Simulation summary

hydroxylated monoclinic HfO2 (-111) facet with 2.3 terminal OH and 2.3 μ-OH groups per nm², Hf atom (bonded to 10 C and 2 Cl, and to O of the surface) of intact adsorbed HfCp2Cl2, θ = 0.76 nm⁻² | r2SCAN ΔSCF on r2SCAN+rVV10 geometries (remark: not checked against measurements; less sure for a transition metal in a compound) | core-level Hf 4f7/2 binding-energy shift (relative to Hf bonded to 2 Cl and 10 C in gaseous HfCp2Cl2): -0.57 eV | initial-state part of the Hf 4f7/2 shift (relative to Hf bonded to 2 Cl and 10 C in gaseous HfCp2Cl2): 0.39 eV | final-state (screening) part of the Hf 4f7/2 shift (relative to Hf bonded to 2 Cl and 10 C in gaseous HfCp2Cl2): -0.96 eV